Computed values

Crystal & System & Functional & Remark & E$_{TS}$ relative to the separated reactants [eV] \\
\hline
clean Co(0001) & reaction Ru(acac)2(CO)2 → Ru(acac)2(CO)* + CO* (Ru(acac)2(CO)2 = bis(acetylacetonato)dicarbonylruthenium), 1.47 nm² supercell & optB88-vdW//r2SCAN+rVV10 & r2SCAN+rVV10 missed its lab check on barriers & -1.13 \\